With PBEsol, we obtain for a neutral Sb-on-P antisite (next to 4 In) in In4GaP3Sb2 (I-4m2) (30-atom cell, from the pure elements) an energy of formation of 0.30 eV.

With HSE12, we obtain for Ti2Ir3Pt3 (Pmmm) a DOS near EF (about ±0.4 eV) of 0.321 states/eV per atom.

Calculations on neutral V_Mo (site 1 of 5) in Nb3Mo5CN7 (Pm) (32-atom supercell, elemental reference states) with HSE06 (remark: doubtful: it includes the strain energy of another functional's geometry) yield an energy of formation of 4.20 eV.

Calculations on the (001) surface plane of Ca2GeS4 (Fddd) (11.3 Å slab) with HSE06 yield a calculated electronic band gap of 3.29 eV.

Calculations on the (10-10) surface of IrCo4Pt (P-3m1) (4.5 Å film) with PBEsol yield a calculated electronic band gap of 0.00 eV.

With HSE03, we obtain for the (010) surface plane of Pt6Ge3Si (Amm2) (3.5 Å slab) an electron affinity (EA) of 4.72 eV.

With PBEsol, we obtain for Ba2HfSe4 (I4/mmm) a lowest zone-centre optic mode frequency (negative when imaginary) of -34.19 cm⁻¹.

Calculations on neutral Sb_V in VPd6Sb (P4/mmm) (32-atom host supercell) with r²SCAN+D3(BJ)-ATM yield a DOS near EF (about ±0.4 eV) of 0.566 states/eV per atom, a spin polarisation in the vicinity of the Fermi level of 32.32 %, a net spin magnetic moment per cell of 6.386 μB and a maximum spin magnetic moment on a single atom of 2.024 μB.

With HSEsol, we obtain for BaAu2GaAl (Cmme) a DOS near EF (about ±0.4 eV) of 0.466 states/eV per atom.

Calculations on Sn2GeSi3N8 (Cc) with GW (G0W0 from PBEsol) yield a calculated electronic band gap of 3.32 eV.

Calculations on the (11-20) surface plane of FrZnBi (P-6m2) (9.4 Å slab) with HSE06 yield a calculated electronic band gap of 1.15 eV.

Calculations on MgScIr4Ga2 (P4/mmm) with HSE06 yield a DOS near EF (about ±0.4 eV) of 0.159 states/eV per atom.

Calculations on neutral V_Ga (site 1 of 3) in Ga3AlN3P (Pm) (32-atom host supercell) with r²SCAN+rVV10 (remark: doubtful: the moment doesn't fit the electron count, so bands are partly filled on this k-mesh) yield a net spin magnetic moment per cell of 0.852 μB and a maximum spin magnetic moment on a single atom of 0.222 μB.

With BEEF-vdW, we obtain for Si_C in Nb2C (P-3m1) (1 of 9 replaced) a DOS near EF (about ±0.4 eV) of 0.549 states/eV per atom.

Calculations on La_Sr in SrZn2Al6 (P4/mmm) (1 of 4 replaced) with r²SCAN+SOC yield an energy of substitution of -0.64 eV.

Calculations on neutral Ta_i in Cs2TaBr6 (Fm-3m) (36-atom supercell, elemental reference states) with PBEsol yield an energy of formation of 3.28 eV.

With PBEsol, we obtain for the (110) surface plane of CaAuInGa (Cmc2_1) (4.2 Å slab) (remark: doubtful) a DOS near EF (about ±0.2 eV) of 0.803 states/eV per atom.

With r²SCAN, we obtain for Zn_Ga in AuCu2GaTe4 (I-42m) (1 of 4 replaced) an energy of substitution of 0.37 eV.

Calculations on VInF3 (Pm-3m) with r²SCAN yield a maximum spin magnetic moment on a single atom of 2.413 μB.

Calculations on neutral Ge_Si in Hf4GeSi (I422) (24-atom supercell, elemental reference states) with r²SCAN yield an energy of formation of 0.17 eV.

With WC, we obtain for the (010) surface plane of Ag2HgGeSSe3 (Cm) (8.3 Å slab) a valence band maximum below the vacuum level of 5.65 eV.

Calculations on the (100) surface plane of Ti5In2Bi (I4/mmm) (10.4 Å slab) with HSE06 (remark: doubtful: it includes the strain energy of another functional's geometry) yield a surface energy γ of 1.43 J m-2.

Calculations on a (100) film of YNiSiN (about 7 Å thick (on the ordered crystal's own axes), with Co for the outermost Ni) with LDA yield a DOS near EF (about ±0.2 eV) of 0.442 states/eV per atom.

With PBEsol, we obtain for neutral P_As in B6P2AsSb3 (P3m1) (48-atom host supercell) a calculated largest eigenvalue gap in the neighborhood of the Fermi level of 0.252 eV and a calculated electronic gap between occupied and empty levels of 0.252 eV.

Calculations on the (010) surface plane of MgAg5Ga6 (C2/m) (8.8 Å slab) with r²SCAN yield a mean NN distance of 2.708 Å, a distance between the top and bottom atomic planes of the slab of 7.177 Å and a minimum distance between any two atoms of 2.671 Å.

Calculations on Cu substituting for Zn in Ni3ZnC (Pm-3m) (1 in 8) with r²SCAN yield a DOS near EF (about ±0.4 eV) of 0.643 states/eV per atom.

With PET-OMat-S (machine-learned potential), we obtain for neutral Fe_Ni in FeNi2 (P-3m1) (27-atom simulation cell, Fe-rich chemical potentials) an energy of formation of -0.02 eV.

Calculations on ScVO4 (P2/c) with MS1 yield a reciprocal of the direction-averaged inverse hole effective mass of 1.474 m_0.

With r²SCAN, we obtain for the (010) surface plane of ScAlGe (Cmcm) (19.6 Å slab) a DOS near EF (about ±0.2 eV) of 0.308 states/eV per atom.

Calculations on neutral Li_i in Ga7AlP8 (Cm) (32-atom host supercell) with BLYP yield a calculated largest eigenvalue gap in the neighborhood of the Fermi level of 0.776 eV and a calculated electronic gap between occupied and empty levels of 0.000 eV.

With r²SCAN, we obtain for Ba3Ca3AsP5 (R3) a conduction-band effective mass of 0.29 m_0.

With HSE06, we obtain for a neutral S vacancy (site 2 of 2) in CsAcS2 (R3m) (28-atom cell) a calculated largest eigenvalue gap in the neighborhood of the Fermi level of 2.970 eV, a calculated electronic gap between occupied and empty levels of 0.669 eV, a net spin magnetic moment per cell of 0.000 μB and a maximum spin magnetic moment on a single atom of 0.005 μB.